Simulation summary

Crystal  Symmetry  System  Functional  Remark  Result
TiNbSi4  I4/mmm, no. 139  -  PBE  -  density of states within about 0.2 eV of the Fermi level 0.668 states/eV per atom
ZrCo6Si6  P6/mmm, no. 191  -  BLYP  -  energy of formation -0.34 eV/atom
Cu2InGaO4  P-3m1, no. 164  -  r²SCAN  -  mean electron mass 0.48 m_e
LiAg2Al  Fm-3m  -  PBEsol  -  density of states within about 0.2 eV of the Fermi level 0.269 states/eV per atom; mean Fermi velocity 12.21 10⁵ m/s; shear modulus (Hill average) 37.30 GPa; Young's modulus (Hill average) 97.85 GPa; elastic constant C11 108.8 GPa; elastic constant C12 75.58 GPa
MnFeCo2  I-4m2, no. 119  -  MEAM (force field)  not the ground state  lowest optical phonon at the zone centre (negative if imaginary) 174.7 cm⁻¹
CuAu-type In0.5Ga0.5As  -  +0.8% (001) biaxial strain  PBEsol  without LO-TO splitting  top optical phonon 235 cm-1
TaNbAsP  Imm2  -1.2% biaxial strain in the (010) plane  PBEsol  -  volume 16.1 Å³/atom
CoNiAs2  P-3m1  -2.4% uniaxial strain along [11-20]  PBE  without LO-TO splitting  top optical phonon 281 cm-1